DFT results

1. tetragonal SrTiO3 (I4/mcm), Tc on Ti's site, charge 0, spin 3/2, about C1 symmetry, nucleus: Ti with 6 O at 1.88 to 2.05 Å, 3.9 Å from the atom with the most spin, mean of 3 alike: PBEsol on HSE06 geometries (remark: not checked against measurements; some of the distortion may be the host's own) quadrupole coupling constant eQV_zz/h for titanium-47 3.11 MHz